Simulation summary

Zr–Sb pair (neutral atoms, isolated), lowest electronic state found, classical scattering by the repulsive part of the potential, Sb striking Zr at rest, by laboratory energy; scalar-relativistic r2SCAN (remark: not checked against measurements); Sn at 233 eV 628 eV Å²; Sn at 700 eV 1170 eV Å²; Sn at 2335 eV 2140 eV Å²; Sn at 7004 eV 3450 eV Å²
I–Cs pair (neutral atoms, isolated), lowest electronic state found, classical scattering by the repulsive part of the potential, Cs striking I at rest, by laboratory energy; scalar-relativistic r2SCAN (remark: not checked against measurements); Sn at 205 eV 695 eV Å²; Sn at 614 eV 1260 eV Å²; Sn at 2047 eV 2260 eV Å²; Sn at 6142 eV 3540 eV Å²
Sb–Hf pair (neutral atoms, isolated), lowest electronic state found, classical scattering by the repulsive part of the potential, Hf striking Sb at rest, by laboratory energy; scalar-relativistic r2SCAN (remark: not checked against measurements); Sn at 247 eV 668 eV Å²; Sn at 740 eV 1280 eV Å²; Sn at 2466 eV 2440 eV Å²; Sn at 7398 eV 4120 eV Å²
O–Co pair (neutral atoms, isolated), lowest electronic state found, classical scattering by the repulsive part of the potential, O striking Co at rest, by laboratory energy; scalar-relativistic r2SCAN (remark: not checked against measurements); Sn at 127 eV 84.1 eV Å²; Sn at 381 eV 148 eV Å²; Sn at 1271 eV 251 eV Å²; Sn at 3814 eV 330 eV Å²
C–Cl pair (neutral atoms, isolated), lowest electronic state found, classical scattering by the repulsive part of the potential, C striking Cl at rest, by laboratory energy; scalar-relativistic r2SCAN (remark: not checked against measurements); Sn at 134 eV 102 eV Å²; Sn at 402 eV 161 eV Å²; Sn at 1339 eV 214 eV Å²; Sn at 4016 eV 244 eV Å²
an isolated pair of neutral Rb and Ba atoms, lowest electronic state found, classical scattering by the repulsive part of the potential, Ba striking Rb at rest, by laboratory energy; scalar-relativistic r2SCAN (remark: not checked against measurements); Sn at 261 eV 751 eV Å²; Sn at 782 eV 1340 eV Å²; Sn at 2607 eV 2330 eV Å²; Sn at 7820 eV 3690 eV Å²
an isolated pair of neutral S and Cr atoms, lowest electronic state found, classical scattering by the repulsive part of the potential, Cr striking S at rest, by laboratory energy; scalar-relativistic r2SCAN (remark: not checked against measurements); Sn at 262 eV 379 eV Å²; Sn at 787 eV 684 eV Å²; Sn at 2622 eV 1110 eV Å²; Sn at 7866 eV 1500 eV Å²
N–In pair (neutral atoms, isolated), lowest electronic state found, classical scattering by the repulsive part of the potential, In striking N at rest, by laboratory energy; scalar-relativistic r2SCAN (remark: not checked against measurements); Sn at 920 eV 498 eV Å²; Sn at 2759 eV 871 eV Å²; Sn at 9197 eV 1450 eV Å²; Sn at 27592 eV 1940 eV Å²
Be–V pair (neutral atoms, isolated), lowest electronic state found, classical scattering by the repulsive part of the potential, Be striking V at rest, by laboratory energy; scalar-relativistic r2SCAN (remark: not checked against measurements); Sn at 118 eV 51.8 eV Å²; Sn at 353 eV 80.9 eV Å²; Sn at 1177 eV 109 eV Å²; Sn at 3531 eV 124 eV Å²
Tc–Sb pair (neutral atoms, isolated), lowest electronic state found, classical scattering by the repulsive part of the potential, Tc striking Sb at rest, by laboratory energy; scalar-relativistic r2SCAN (remark: not checked against measurements); Sn at 180 eV 482 eV Å²; Sn at 541 eV 918 eV Å²; Sn at 1804 eV 1690 eV Å²; Sn at 5412 eV 2780 eV Å²
an isolated pair of neutral As and Au atoms, lowest electronic state found, classical scattering by the repulsive part of the potential, Au striking As at rest, by laboratory energy; scalar-relativistic r2SCAN (remark: not checked against measurements); Sn at 363 eV 693 eV Å²; Sn at 1089 eV 1380 eV Å²; Sn at 3629 eV 2600 eV Å²; Sn at 10887 eV 4320 eV Å²
C–Hf pair (neutral atoms, isolated), lowest electronic state found, classical scattering by the repulsive part of the potential, C striking Hf at rest, by laboratory energy; scalar-relativistic r2SCAN (remark: not checked against measurements); Sn at 107 eV 32.2 eV Å²; Sn at 320 eV 58.7 eV Å²; Sn at 1067 eV 97.5 eV Å²; Sn at 3202 eV 137 eV Å²
Zn–Y pair (neutral atoms, isolated), lowest electronic state found, classical scattering by the repulsive part of the potential, Zn striking Y at rest, by laboratory energy; scalar-relativistic r2SCAN (remark: not checked against measurements); Sn at 174 eV 347 eV Å²; Sn at 521 eV 636 eV Å²; Sn at 1735 eV 1180 eV Å²; Sn at 5206 eV 1880 eV Å²
P–As pair (neutral atoms, isolated), lowest electronic state found, classical scattering by the repulsive part of the potential, P striking As at rest, by laboratory energy; scalar-relativistic r2SCAN (remark: not checked against measurements); Sn at 141 eV 200 eV Å²; Sn at 424 eV 345 eV Å²; Sn at 1413 eV 585 eV Å²; Sn at 4240 eV 820 eV Å²
an isolated pair of neutral O and Pb atoms, lowest electronic state found, classical scattering by the repulsive part of the potential, O striking Pb at rest, by laboratory energy; scalar-relativistic r2SCAN (remark: not checked against measurements); Sn at 108 eV 48.0 eV Å²; Sn at 323 eV 86.8 eV Å²; Sn at 1077 eV 148 eV Å²; Sn at 3232 eV 213 eV Å²
Xe–W pair (neutral atoms, isolated), lowest electronic state found, classical scattering by the repulsive part of the potential, W striking Xe at rest, by laboratory energy; scalar-relativistic r2SCAN (remark: not checked against measurements); Sn at 240 eV 699 eV Å²; Sn at 720 eV 1340 eV Å²; Sn at 2400 eV 2520 eV Å²; Sn at 7201 eV 4240 eV Å²
H–Pt pair (neutral atoms, isolated), lowest electronic state found, classical scattering by the repulsive part of the potential, H striking Pt at rest, by laboratory energy; scalar-relativistic r2SCAN (remark: not checked against measurements); Sn at 101 eV 1.20 eV Å²; Sn at 302 eV 1.83 eV Å²; Sn at 1005 eV 2.39 eV Å²; Sn at 3016 eV 2.65 eV Å²
Cr–Rb pair (neutral atoms, isolated), lowest electronic state found, classical scattering by the repulsive part of the potential, Rb striking Cr at rest, by laboratory energy; scalar-relativistic r2SCAN (remark: not checked against measurements); Sn at 264 eV 501 eV Å²; Sn at 793 eV 914 eV Å²; Sn at 2644 eV 1610 eV Å²; Sn at 7931 eV 2380 eV Å²
Si–Cl pair (neutral atoms, isolated), lowest electronic state found, classical scattering by the repulsive part of the potential, Cl striking Si at rest, by laboratory energy; scalar-relativistic r2SCAN (remark: not checked against measurements); Sn at 226 eV 353 eV Å²; Sn at 679 eV 561 eV Å²; Sn at 2262 eV 831 eV Å²; Sn at 6787 eV 1040 eV Å²
H–As pair (neutral atoms, isolated), lowest electronic state found, classical scattering by the repulsive part of the potential, As striking H at rest, by laboratory energy; scalar-relativistic r2SCAN (remark: not checked against measurements); Sn at 7533 eV 174 eV Å²; Sn at 22598 eV 226 eV Å²; Sn at 75327 eV 267 eV Å²; Sn at 225981 eV 253 eV Å²
H–Ta pair (neutral atoms, isolated), lowest electronic state found, classical scattering by the repulsive part of the potential, H striking Ta at rest, by laboratory energy; scalar-relativistic r2SCAN (remark: not checked against measurements); Sn at 101 eV 1.31 eV Å²; Sn at 302 eV 1.91 eV Å²; Sn at 1006 eV 2.47 eV Å²; Sn at 3017 eV 2.75 eV Å²
Ca–Ga pair (neutral atoms, isolated), lowest electronic state found, classical scattering by the repulsive part of the potential, Ga striking Ca at rest, by laboratory energy; scalar-relativistic r2SCAN (remark: not checked against measurements); Sn at 274 eV 467 eV Å²; Sn at 822 eV 804 eV Å²; Sn at 2740 eV 1350 eV Å²; Sn at 8219 eV 2030 eV Å²
He–Bi pair (neutral atoms, isolated), lowest electronic state found, classical scattering by the repulsive part of the potential, Bi striking He at rest, by laboratory energy; scalar-relativistic r2SCAN (remark: not checked against measurements); Sn at 5321 eV 397 eV Å²; Sn at 15963 eV 608 eV Å²; Sn at 53211 eV 856 eV Å²; Sn at 159633 eV 1010 eV Å²
Be–Xe pair (neutral atoms, isolated), lowest electronic state found, classical scattering by the repulsive part of the potential, Xe striking Be at rest, by laboratory energy; scalar-relativistic r2SCAN (remark: not checked against measurements); Sn at 1557 eV 544 eV Å²; Sn at 4671 eV 832 eV Å²; Sn at 15568 eV 1200 eV Å²; Sn at 46705 eV 1450 eV Å²
Te–Cs pair (neutral atoms, isolated), lowest electronic state found, classical scattering by the repulsive part of the potential, Cs striking Te at rest, by laboratory energy; scalar-relativistic r2SCAN (remark: not checked against measurements); Sn at 204 eV 663 eV Å²; Sn at 612 eV 1220 eV Å²; Sn at 2042 eV 2230 eV Å²; Sn at 6125 eV 3520 eV Å²
Ge–Os pair (neutral atoms, isolated), lowest electronic state found, classical scattering by the repulsive part of the potential, Ge striking Os at rest, by laboratory energy; scalar-relativistic r2SCAN (remark: not checked against measurements); Sn at 138 eV 253 eV Å²; Sn at 415 eV 492 eV Å²; Sn at 1382 eV 932 eV Å²; Sn at 4145 eV 1580 eV Å²
Cu–Re pair (neutral atoms, isolated), lowest electronic state found, classical scattering by the repulsive part of the potential, Cu striking Re at rest, by laboratory energy; scalar-relativistic r2SCAN (remark: not checked against measurements); Sn at 134 eV 214 eV Å²; Sn at 402 eV 417 eV Å²; Sn at 1341 eV 809 eV Å²; Sn at 4024 eV 1380 eV Å²
Li–Pb pair (neutral atoms, isolated), lowest electronic state found, classical scattering by the repulsive part of the potential, Pb striking Li at rest, by laboratory energy; scalar-relativistic r2SCAN (remark: not checked against measurements); Sn at 3086 eV 477 eV Å²; Sn at 9257 eV 760 eV Å²; Sn at 30856 eV 1110 eV Å²; Sn at 92568 eV 1400 eV Å²
Cr–Hg pair (neutral atoms, isolated), lowest electronic state found, classical scattering by the repulsive part of the potential, Hg striking Cr at rest, by laboratory energy; scalar-relativistic r2SCAN (remark: not checked against measurements); Sn at 486 eV 742 eV Å²; Sn at 1457 eV 1370 eV Å²; Sn at 4858 eV 2550 eV Å²; Sn at 14573 eV 4180 eV Å²
an isolated pair of neutral Ca and Rb atoms, lowest electronic state found, classical scattering by the repulsive part of the potential, Rb striking Ca at rest, by laboratory energy; scalar-relativistic r2SCAN (remark: not checked against measurements); Sn at 313 eV 613 eV Å²; Sn at 940 eV 1050 eV Å²; Sn at 3133 eV 1690 eV Å²; Sn at 9398 eV 2430 eV Å²
Mo–Au pair (neutral atoms, isolated), lowest electronic state found, classical scattering by the repulsive part of the potential, Mo striking Au at rest, by laboratory energy; scalar-relativistic r2SCAN (remark: not checked against measurements); Sn at 149 eV 341 eV Å²; Sn at 446 eV 673 eV Å²; Sn at 1487 eV 1320 eV Å²; Sn at 4461 eV 2230 eV Å²
an isolated pair of neutral Kr and Ir atoms, lowest electronic state found, classical scattering by the repulsive part of the potential, Ir striking Kr at rest, by laboratory energy; scalar-relativistic r2SCAN (remark: not checked against measurements); Sn at 329 eV 690 eV Å²; Sn at 988 eV 1360 eV Å²; Sn at 3294 eV 2580 eV Å²; Sn at 9881 eV 4270 eV Å²